Calculated properties

compound, symmetry, system, functional, result
La2Fe3CoAs2N2, Cm, -, PBEsol, enthalpy of formation -0.83 eV atom⁻¹
rhombohedral Sc4MgCaO8, R3m, "neutral V_O defect (next to 4 Sc), simulation box of 28 atoms", r2SCANh, calculated largest gap near EF 3.029 eV; calculated energy separation between the highest filled and lowest empty states 2.246 eV
rhombohedral Co9NbTa2 (0001), R-3m, film 18.5 angstroms in thickness, PBEsol, mean density of states in a window of roughly ±0.2 eV centred on EF 0.956 states/eV per atom; spin polarisation near the Fermi level -19.89 %; largest atomic spin magnetic moment 1.057 μB
trigonal zinc tetracyanidoborate, P-3m1, "ultrathin sheet, 1-layer", rev-vdW-DF2, cleavage energy Ecl 0.39 J m⁻²